DFT results

Nb5Au2 in I4/mmm, neutral Nb vacancy (next to 14 Nb), 35-atom cell, Nb-rich
functional: MACE-MPA-0 (machine-learned potential)
formation energy: 3.62 eV

IrAl5 in I4/mcm, neutral Ir vacancy, 48-atom cell, Al-rich
functional: GGA-PBEsol
formation energy: 1.39 eV

orthorhombic Mo3ReS4Se4 in #25, v_Se^0 center (next to 3 Mo), 24-atom cell, μ_i = μ_i(pure element)
functional: r²SCAN+rVV10
formation energy: 3.05 eV

Pd5Sn in Cmmm, neutral Pd vacancy (site 1 of 3), 36-atom cell, Pd-rich
functional: rev-vdW-DF2
remark: doubtful: it includes the strain energy of another functional's geometry
formation energy: 0.65 eV